Simulation summary

* Ge (germanium), Sn–N defect pair (Sn_Ge–N_Ge), most favourable atomic arrangement for each defect charge: DFT-HSE06 lowest principal value of the elastic dipole (positive if it expands the crystal) (charge 0) -6.1 eV, middle principal value of the elastic dipole (positive if it expands the crystal) (charge 0) -5.8 eV, highest principal value of the elastic dipole (positive if it expands the crystal) (charge 0) -5.8 eV
* bixbyite indium(III) oxide in Ia-3, Zn–Ge defect pair (Zn_In–Ge_In), most favourable atomic arrangement for each defect charge: DFT-r2SCAN (remark: not checked against measurements) lowest principal value of the elastic dipole (positive if it expands the crystal) (charge 0) -18.4 eV, middle principal value of the elastic dipole (positive if it expands the crystal) (charge 0) -14.6 eV, highest principal value of the elastic dipole (positive if it expands the crystal) (charge 0) -13.0 eV
* GaAs (gallium(III) arsenide), N–Cu defect pair (N_As–Cu_Ga), most favourable atomic arrangement for each defect charge: DFT-HSE06 (remark: the spin is unsure) lowest principal value of the elastic dipole (positive if it expands the crystal) (charge 0) -18.3 eV, middle principal value of the elastic dipole (positive if it expands the crystal) (charge 0) -18.3 eV, highest principal value of the elastic dipole (positive if it expands the crystal) (charge 0) -9.0 eV
* alpha-quartz silicon dioxide, N–C defect pair (N_O–C_Si), most favourable atomic arrangement for each defect charge: DFT-HSE06 (remark: the supercell may bias an open shell's anisotropy; not checked against measurements) lowest principal value of the elastic dipole (positive if it expands the crystal) (charge 0) -9.1 eV, middle principal value of the elastic dipole (positive if it expands the crystal) (charge 0) -7.6 eV, highest principal value of the elastic dipole (positive if it expands the crystal) (charge 0) -3.0 eV
* wurtzite AlN in P63mc, Hf on Al's site next to interstitial N, in its lowest form at each charge: DD-r2SCAN (remark: not checked against measurements) lowest principal value of the elastic dipole (positive if it expands the crystal) (charge -2, Fermi level at the valence band top) 4.0 eV, middle principal value of the elastic dipole (positive if it expands the crystal) (charge -2, Fermi level at the valence band top) 32.1 eV, highest principal value of the elastic dipole (positive if it expands the crystal) (charge -2, Fermi level at the valence band top) 39.5 eV
* α-aluminum oxide in R-3c, Se on the O site, most favourable atomic arrangement for each defect charge: DFT-r2SCAN (remark: not checked against measurements) lowest principal value of the elastic dipole (positive if it expands the crystal) (charge 0) 20.4 eV, middle principal value of the elastic dipole (positive if it expands the crystal) (charge 0) 28.9 eV, highest principal value of the elastic dipole (positive if it expands the crystal) (charge 0) 39.3 eV
* GaN (gallium(III) nitride), Sn–Mg defect pair (Sn_Ga–Mg_Ga), most favourable atomic arrangement for each defect charge: DFT-r2SCAN (remark: not checked against measurements) lowest principal value of the elastic dipole (positive if it expands the crystal) (charge 0) 9.6 eV, middle principal value of the elastic dipole (positive if it expands the crystal) (charge 0) 12.1 eV, highest principal value of the elastic dipole (positive if it expands the crystal) (charge 0) 12.2 eV
* m-hafnia, Ti–Lu defect pair (Ti_Hf–Lu_Hf), most favourable atomic arrangement for each defect charge: HSEsol (remark: not checked against measurements) lowest principal value of the elastic dipole (positive if it expands the crystal) (charge -1, Fermi level at the valence band top) -4.0 eV, middle principal value of the elastic dipole (positive if it expands the crystal) (charge -1, Fermi level at the valence band top) 1.4 eV, highest principal value of the elastic dipole (positive if it expands the crystal) (charge -1, Fermi level at the valence band top) 4.4 eV
* beta-Ga2O3 in C2/m, Be on Ga's site next to Mg on Ga's site, in its lowest form at each charge: DFT-r2SCAN (remark: the pair may not be bound; not checked against measurements) lowest principal value of the elastic dipole (positive if it expands the crystal) (charge -2, Fermi level at the valence band top) -4.9 eV, middle principal value of the elastic dipole (positive if it expands the crystal) (charge -2, Fermi level at the valence band top) -4.6 eV, highest principal value of the elastic dipole (positive if it expands the crystal) (charge -2, Fermi level at the valence band top) -1.9 eV
* rhombohedral LAO in R-3c, vacancy–F defect pair (v_La–F_O), most favourable atomic arrangement for each defect charge: DD-r2SCAN (remark: rough, as the host's stress is far from linear; the supercell may bias an open shell's anisotropy; not checked against measurements) lowest principal value of the elastic dipole (positive if it expands the crystal) (charge 0) 0.0 eV, middle principal value of the elastic dipole (positive if it expands the crystal) (charge 0) 0.0 eV, highest principal value of the elastic dipole (positive if it expands the crystal) (charge 0) 1.9 eV
* bixbyite scandia, Mg–F defect pair (Mg_Sc–F_O), most favourable atomic arrangement for each defect charge: DFT-HSE06 (remark: not checked against measurements) lowest principal value of the elastic dipole (positive if it expands the crystal) (charge 0) -2.0 eV, middle principal value of the elastic dipole (positive if it expands the crystal) (charge 0) -0.9 eV, highest principal value of the elastic dipole (positive if it expands the crystal) (charge 0) -0.2 eV
* HfZrO4 in Pc, Ta on Hf's site next to interstitial O, an ordered alloy, in its lowest form at each charge: DFT-HSE06 (remark: not checked against measurements) lowest principal value of the elastic dipole (positive if it expands the crystal) (charge +1, Fermi level at the valence band top) -5.6 eV, middle principal value of the elastic dipole (positive if it expands the crystal) (charge +1, Fermi level at the valence band top) 6.0 eV, highest principal value of the elastic dipole (positive if it expands the crystal) (charge +1, Fermi level at the valence band top) 10.9 eV
* hexagonal lanthana, vacancy–Hf defect pair (v_La–Hf_La), most favourable atomic arrangement for each defect charge: DFT-r2SCAN (remark: not checked against measurements) lowest principal value of the elastic dipole (positive if it expands the crystal) (charge -2, Fermi level at the valence band top) -0.7 eV, middle principal value of the elastic dipole (positive if it expands the crystal) (charge -2, Fermi level at the valence band top) 4.2 eV, highest principal value of the elastic dipole (positive if it expands the crystal) (charge -2, Fermi level at the valence band top) 5.5 eV
* 4H-silicon carbide, O–Mg defect pair (O_i–Mg_Si), most favourable atomic arrangement for each defect charge: DFT-HSE06 (remark: not checked against measurements) lowest principal value of the elastic dipole (positive if it expands the crystal) (charge -1, Fermi level at the valence band top) 16.3 eV, middle principal value of the elastic dipole (positive if it expands the crystal) (charge -1, Fermi level at the valence band top) 18.0 eV, highest principal value of the elastic dipole (positive if it expands the crystal) (charge -1, Fermi level at the valence band top) 38.1 eV
* CaF2 in Fm-3m, O on F's site next to a vacancy of F, in its lowest form at each charge: DFT-HSE06 (remark: the supercell may bias an open shell's anisotropy; not checked against measurements) lowest principal value of the elastic dipole (positive if it expands the crystal) (charge +1, Fermi level at the valence band top) 1.0 eV, middle principal value of the elastic dipole (positive if it expands the crystal) (charge +1, Fermi level at the valence band top) 1.8 eV, highest principal value of the elastic dipole (positive if it expands the crystal) (charge +1, Fermi level at the valence band top) 1.8 eV